{"compound": "diamond (C)", "system": "O-O pair (OC–OC), spin-1/2 center with charge +1, near-Cs symmetry", "method": "hybrid DFT (HSE06)", "total net spin on carbon atoms [electrons]": 0.89, "total net spin on oxygen atoms [electrons]": 0.11}